compound & system & method & remark & reaction energy of the ligand's uptake [eV] \\
\hline
uncovered amorphous Al2O3 surface & reaction AlCl3* + pyridine(g) → AlCl3(py)* (py = pyridine) at a top Al atom (originally bonded to 3 O), A = 1.11 nm² per surface cell & HSE06-D3(BJ)//r2SCAN+rVV10 & not checked against measurements; a state may be metastable; one patch of a glass that a learned potential made & -1.33 \\